DFT results

r2SCAN meta-GGA predicts that LaAg₃Al (I4mm) has a real part of the dielectric constant at a wavelength of 633 nm of -11 and an optical dielectric constant (imaginary part, 633 nm) of 13.